DFT-PBEsol predicts that a (11-20) slab of CdZn₄S₂Se₃ (R3m) (6.0 Å thick layer) has an electron affinity χ of 3.8 eV.
DFT-PBEsol predicts that a (11-20) slab of NaTbS₂ (R-3m) (4.0 Å thick layer) has an electron affinity χ of 4.0 eV.
HISS+SOC predicts that a (010) slab of Sr₂CeO₄ (Pbam) (15.4 Å thick layer) has an electron affinity χ of 1.0 eV.
DFT (LDA) gives a (010) slab of BeZnS₂ (Pmc2₁) (18.8 Å thick layer) an electron affinity χ of 3.3 eV.
sX-LDA predicts that a (100) slab of Cd₂HgS₂Te (I-4m2) (10.8 Å thick layer) has an electron affinity χ of 4.6 eV.
DFT-PBEsol predicts that a (11-20) slab of NdTlSe₂ (R-3m) (4.2 Å thick layer) (remark: not the ground state) has an electron affinity χ of 4.4 eV.
DFT (r2SCAN) gives the (11-20) surface of RbBrF6 (R-3m) (11.7 Å film) an electron affinity χ of 4.4 eV.
DFT-PBEsol predicts that a sheet of W5S7Se3 (remark: doubtful) has an electron affinity χ of 3.6 eV.
DFT (LDA) predicts that a (100) slab of Sr₄Bi₂O (I4mm) (5.0 Å thick layer) has an electron affinity χ of 1.1 eV.
DFT-PBEsol gives a (010) slab of Ba₂SbSnP (P2₁/m) (4.6 Å thick layer) an electron affinity χ of 3.1 eV.
DFT (r2SCAN) predicts that a (100) slab of Sr₄PbS₅ (I4/mmm) (6.3 Å thick layer) has an electron affinity χ of 3.5 eV.
vdW-DF2 gives the (010) surface of Hg3S2Se (Cc) (12.7 Å film) an electron affinity χ of 4.9 eV.
WC gives a two-dimensional crystal of WMoSeTe₃ (remark: doubtful) an electron affinity χ of 4.0 eV.
hybrid DFT (HSE06) predicts that the (10-10) surface of LuAgTe2 (P-3m1) (11.1 Å film) has an electron affinity χ of 4.0 eV.
WC gives a (100) slab of SrLaAgSe₃ (P2₁/m) (22.9 Å thick layer) an electron affinity χ of 3.8 eV.
DFT-PBEsol gives a (100) slab of PuOF (P4/nmm) (3.9 Å thick layer) an electron affinity χ of 2.7 eV.